With r2SCAN+rVV10, we obtain for VCl4/hydroxylated α-Al2O3(0001), bridging OH density 15.3 nm⁻² (adsorbed as the whole molecule, 0.73 per square nanometre) (remark: a bond of the surface opens) a shortest bond from adsorbate V to surface O of 1.67 Å, a shortest hydrogen bond (O-H···Cl, from the surface's H to the acceptor) of 1.99 Å and a largest change in V-Cl bond length on adsorption of 0.229 Å.